Calculated properties

Compound, Space group, System, Method, Remark, Substitutional energy [eV]
V2WNb3C6, #6, "Ta_Nb (site 3 of 3), sublattice concentration 1/6", r2SCAN+SOC, -, -0.11
AgBaTeF, #129, "Mn_Ag, sublattice concentration 1/8", r2SCAN+rVV10, -, 0.76
titanium(IV) sulfide (TiS2), #141, "Al_Ti, sublattice concentration 1/8", DFT (LDA), -, 2.20
alpha-copper(II) orthovanadate, -, "W_V, sublattice concentration 1/4", r2SCAN+rVV10, doubtful: it includes the strain energy of another functional's geometry, 0.81
Al3GaSb4, #121, "Bi_Sb, sublattice concentration 1/20", hybrid DFT (HSE06), doubtful: it includes the strain energy of another functional's geometry, 0.51
In3O4, I41/amd, "Sn substituting for In (4-fold site), 1 in 12", DFT (LDA), -, 0.19
Ga7InP6Sb2, #6, "Te_Sb (next to 3 Ga and 1 In), sublattice concentration 1/4", hybrid DFT (HSE06), doubtful: it includes the strain energy of another functional's geometry, 0.57
LiC2HO2, P-1, "N substituting for O (site 2 of 2), 1 in 16", DFT-PBEsol, doubtful: the cell isn't fully relaxed, 4.45
SnAu2Mg4, #166, "Pb_Sn, sublattice concentration 1/4", DFT (r2SCAN), -, 0.13
MnGaGe, P4/nmm, "Sn substituting for Ga, 1 in 8", r2SCAN+rVV10, doubtful: it includes the strain energy of another functional's geometry, 0.64
SrCu2O2, I41/amd, "S substituting for O, 1 in 20", r2SCAN+rVV10, doubtful: it includes the strain energy of another functional's geometry, 1.72
CsB3H3, #225, "Si_B, sublattice concentration 1/24", DFT (r2SCAN), doubtful: the cell's symmetry or starting geometry may have kept it from a lower structure, 3.81